Calculated properties

When the GaAlB2N4(11-20) surface (P3m1) (7.2 Å film) is calculated with DFT-PBE, the calculated direct gap E_g,dir is 2.085 eV.